DFT results

We ran PET-OMat-S (machine-learned potential) on YSc₂InN₄ (Pmmm) and found that its bulk modulus is 170 GPa.

When ordered RhAsTe₀.₇₅S₀.₂₅ (Cm) is calculated with HISS (remark: doubtful), the calculated smallest direct gap is 0.492 eV.